W_Si at the C-core 30° Shockley partial in the basal plane of SiC (P63mc) (4H polytype, Burgers vector 1/3⟨1-100⟩, line along ⟨11-20⟩, glide plane (0001), core structure: glide set, with its core atoms paired along the line, one defect per 12.3 Å of line) was studied in r²SCAN (remark: not checked against measurements), where its ε(+1/0) − E_VBM,bulk at the core equals 1.01 eV, its ε(0/-1) − E_VBM,bulk at the core equals 1.69 eV, its (+2/+1) transition level above the bulk valence band maximum for the defect in bulk material equals 0.76 eV and its (+1/0) transition level above the bulk valence band maximum for the defect in bulk material equals 1.34 eV.